4H-carborundum, H–N complex (H_i–N_i), 4H polytype, 0 charge state, C site with 4 Si neighbors at 1.88–1.90 Å
functional: r2SCAN
remark: such values missed their lab check
initial-state C 1s binding-energy shift from the perfect crystal (one atom 3.7 Å from the defect's centre): 0.36 eV

C [Fd-3m], interstitial C next to interstitial C, charge 0
functional: r2SCAN
remark: such values missed their lab check
initial-state C 1s binding-energy shift from the perfect crystal (mean over 2 atoms 2.8 Å from the defect's centre, the lower in value of 2 sorts there): -0.37 eV
initial-state C 1s binding-energy shift from the perfect crystal (one atom 2.8 Å from the defect's centre, the higher in value of 2 sorts there): -0.03 eV
initial-state C 1s binding-energy shift from the perfect crystal (one atom 2.9 Å from the defect's centre): -0.04 eV
initial-state C 1s binding-energy shift from the perfect crystal (one atom 3.4 Å from the defect's centre): -0.26 eV